Simulation summary

Q: What does DFT-r2SCAN give for the (001) surface of CrHfF6 [I4/mmm]?
A: The surface formation energy is 0.2 J m⁻².

Q: What does r2SCAN+rVV10 give for a (20-1)-oriented surface of monoclinic SbB3O6 [C2] (remark: may be polar)?
A: The surface formation energy is 1.1 J m⁻².

Q: What does DFT-r2SCAN give for the (001) surface of K8Ag2MoS8 [Cc]?
A: The surface formation energy is 0.2 J m⁻².

Q: What does DFT-r2SCAN give for the (110) surface of ClO2F [P212121]?
A: The surface formation energy is 0.0 J m⁻².

Task: estimate the DFT-r2SCAN result for the (001) surface of Co2Al2Si [P-4c2] (no spin).
Answer: surface formation energy 2.0 J m⁻²

Q: What does DFT-r2SCAN give for a (10-11)-oriented surface of rhombohedral CeBi3Ir4O14 (cerium bismuth iridium oxide) [R-3m]?
A: The surface formation energy is 1.2 J m⁻².

Q: What does DFT-r2SCAN give for the (110) surface of FeCo4Ga3 [P4/mmm]?
A: The surface formation energy is 1.8 J m⁻².

Q: What does DFT-r2SCAN give for a (10-11)-oriented surface of hexagonal La15Ge9O [P63mc]?
A: The surface formation energy is 0.8 J m⁻².

Q: What does DFT-r2SCAN give for a (010)-oriented surface of monoclinic Sr2FeRuO6 (strontium iron ruthenium oxide) [C2/m]?
A: The surface formation energy is 1.3 J m⁻².

Q: What does DFT-r2SCAN give for a (22-1)-oriented surface of monoclinic BeSnAsP [Cc] (remark: may be polar)?
A: The surface formation energy is 1.0 J m⁻².

Q: What does DFT-r2SCAN give for a (01-18)-oriented surface of rhombohedral InCr2W2O3F9 [R32]?
A: The surface formation energy is 0.9 J m⁻².

Q: What does r2SCAN+rVV10 give for a (100)-oriented surface of tetragonal AgAs3 (silver arsenide) [I-42d]?
A: The surface formation energy is 0.4 J m⁻².

Q: What does DFT-r2SCAN give for the (311) surface of GdCuCr4S8 [F-43m] (remark: may be polar)?
A: The surface formation energy is 0.7 J m⁻².

Q: What does DFT-r2SCAN give for a (211)-oriented surface of tetragonal intermetallic Ti4Mn2InAl [P-4m2]?
A: The surface formation energy is 2.0 J m⁻².

Task: estimate the DFT-r2SCAN result for a (100)-oriented surface of tetragonal intermetallic Ta5Re2Os8Al5 [P4/mmm].
Answer: surface formation energy 2.9 J m⁻²

Q: What does DFT-r2SCAN give for a (11-20)-oriented surface of trigonal CaMgMnN2 (calcium magnesium manganese nitride) [P3m1]?
A: The surface formation energy is 1.8 J m⁻².

Q: What does DFT-r2SCAN give for a (101)-oriented surface of tetragonal KGaO2 (potassium metagallate) [I-42d]?
A: The surface formation energy is 1.0 J m⁻².

Task: estimate the r2SCAN+rVV10 result for a (0001)-oriented surface of trigonal MnS (manganese(II) sulfide) [P-3m1].
Answer: surface formation energy 0.3 J m⁻²

Task: estimate the DFT-r2SCAN result for a (02-21)-oriented surface of rhombohedral intermetallic Mn2Fe2Co [R-3m].
Answer: surface formation energy 2.1 J m⁻²

Q: What does DFT-r2SCAN give for the (12-31) surface of V3Se4 [P63/m]?
A: The surface formation energy is 0.6 J m⁻².

Q: What does DFT-PBEsol give for a (100)-oriented surface of orthorhombic intermetallic YNi2Pd4 [Cmmm]?
A: The surface formation energy is 1.9 J m⁻².

Task: estimate the DFT-PBEsol result for a (10-1)-oriented surface of monoclinic intermetallic Nb8Mn12Be3Zn [P2/m] (no spin).
Answer: surface formation energy 3.2 J m⁻²

Q: What does DFT-r2SCAN give for a (10-14)-oriented surface of rhombohedral CsTiTe2 (cesium titanium telluride) [R-3m]?
A: The surface formation energy is 0.1 J m⁻².

Q: What does DFT-r2SCAN give for a (201)-oriented surface of cubic Mn3CoGe (manganese cobalt germanide) [P213]?
A: The surface formation energy is 1.7 J m⁻².